Calculated properties

outward O diffusion at the N-terminated (10$\bar{1}$1) surface of ε-TaN, O_sub → O_ads between lowest-energy sites, starting depth ≤ 2.15 Å, weakest-bound of 8 adatoms per cell (9.5 nm⁻²), the rest coadsorbed / BEEF-vdW on rescaled rev-vdW-DF2 geometries (remark: not checked against measurements; the layer reconstructs the surface, and other reconstructions may be lower; a whole plane shifted sideways, so it may depend on the slab's size; the highest saddle may be that of a move along the surface; the saddle leads to a state with a displaced host atom; not the effective barrier, as the route passes a lower minimum that would trap the atom) / energy of the saddle point relative to the starting site (without zero-point energy): 1.76 eV
hafnium zirconate [#7], La-Al pair (LaZr–AlHf), polar orthorhombic phase, Hf and Zr in alternate (001) planes, charge -1, spin 1/2, about C1 symmetry, nucleus: Zr with 7 O at 2.06 to 2.28 Å, 2.14 Å from the atom with the most spin / DD-PBE0 on HSE06 geometries (remark: this charge is never the stable one) / quadrupole coupling eQVzz/h of ⁹¹Zr: 30.2 MHz / net spin on the atom (in its Voronoi cell): -0.018 electrons
(0001) face of beta-Si$_{3}$N$_{4}$ bearing 6.0 NH$_{2}$ and 6.0 NH species per square nanometre, O atom (in a molecule with no bond to the surface; bonded to C; accepting an H bond from N) of intact adsorbed tBuCOOH, adsorbed at an areal density of 0.67/nm² / HSE06 ΔSCF on r2SCAN+rVV10 geometries (remark: not checked against measurements) / core-level O 1s binding-energy shift (relative to O bonded to C in gaseous tBuCOOH): -2.23 eV
cadmium(II) selenide [#186], wurtzite phase, under uniaxial tensile stress in the [0001] direction / RPBE (remark: the same calculation in r2SCAN missed its lab check) / ideal tensile strength (first peak of the true stress): 5.32 GPa
amorphous In-Ga-Zn oxide (In:Ga:Zn = 2:1:1), O atom (bonded to 3 In and 1 Zn; 3.97 Å from the defect) at an O vacancy with one H 2.3 Å away (charge -1; as H on metal; the missing O was bonded to 1 In, 1 Ga and 1 Zn; the metals nearest to the vacant site are Ga at 1.6 Å, In at 1.8 Å, Zn at 2.6 Å, Zn at 2.9 Å and Ga at 3.4 Å) / HSE06 on r2SCAN geometries (remark: such values missed their lab check; a learned potential made the glass; metals trap two of the electrons, and in HSE06 such forms are almost never as stable as charge +1) / quadrupole coupling C_Q of ¹⁷O: -1.66 MHz
amorphous InGaZnO$_{4}$ with a surface OH density of 6.9 nm⁻², band of the Ga-O stretch of O bonded to Ga and Si (mixed with the antisymmetric Si-O stretch of O bonded to Ga and Si; the higher in wavenumber of 2 such; one mode per cell) at the reacting site after the step O-H* + O-SiMe2(NMe2)* → (O)2SiMe2* + HNMe2 (earlier: SiMe2(NMe2)2 binds at O-H and loses NMe2 as HNMe2), in-plane cell area of 1.2 nm² / GGA-PBEsol (remark: one small patch, and a learned potential made the glass; the product may have lower forms) / mean length of the stretching bonds: 1.790 Å
SrF$_{2}$ surface with (111) orientation, reaction SrBr* + F* + SiBr4(g) → SrBr2* + SiFBr3(g) at a top Sr atom (originally bonded to 7 F), surface area of 1.29 nm² per cell / ωB97M-V//r2SCAN+rVV10 (remark: not checked against measurements; a state may be metastable) / reaction energy of the ligand's uptake: -0.73 eV
gaseous GaH(OH), name: hydrido(hydroxo)gallium / binary-encounter-Bethe (BEB) theory on G0W0 levels//ωB97X-D3(BJ) (remark: not checked against measurements) / electron energy at the peak of the ionization cross section: 82 eV
amorphous mixed oxide of indium, gallium and zinc in the atomic proportions 2:3:1, O atom (bonded to 3 Ga; 3.82 Å from the defect) at interstitial H (charge +1; as a hydroxyl; nearest metals Ga at 2.3 Å, Ga at 2.6 Å, In at 2.6 Å, In at 3.0 Å and Ga at 3.0 Å) / r2SCAN meta-GGA (remark: such values missed their lab check; a learned potential made the glass) / quadrupole coupling C_Q of ¹⁷O: 5.08 MHz / field-gradient asymmetry η: 0.39
Si(100)-(2×1), with one H on each dimer atom, those unreacted Si-H bonds that were held in place (4 per cell) around the step Si-H* + SiCl4 → Si-SiCl3* + HCl, 1.2 nm² cell / finite-field PBEsol (remark: not checked against measurements; the product may have lower forms; each bond is taken as a local mode) / summed infrared intensity of their stretches (after the step, field normal to the surface): 30 km/mol
In-Zn-O in the amorphous phase (In:Zn at. ratio 1:2), O atom (bonded to 2 In and 2 Zn; 3.10 Å from the defect) at an O vacancy (charge +2; the missing O was bonded to 2 In and 2 Zn; nearest metals Zn at 2.1 Å, Zn at 2.3 Å, In at 2.4 Å, In at 2.4 Å and Zn at 2.8 Å) / HSE06 on r2SCAN geometries (remark: such values missed their lab check; a learned potential made the glass; includes a lasting rearrangement of the glass) / quadrupole coupling C_Q of ¹⁷O: -3.64 MHz
Ga-Zn-O in the amorphous phase (Ga:Zn at. ratio 2:1), Zn atom (bonded to 4 O; 3.47 Å from the defect) at an O vacancy holding one H (charge -1; as H on metal; the missing O was bonded to 3 Ga; nearest metals Ga at 1.2 Å, Ga at 1.8 Å, Ga at 2.8 Å, Ga at 2.9 Å and Zn at 3.5 Å) / HSE06 on r2SCAN geometries (remark: such values missed their lab check; a learned potential made the glass; metals trap two of the electrons) / quadrupole coupling C_Q of ⁶⁷Zn: 25.3 MHz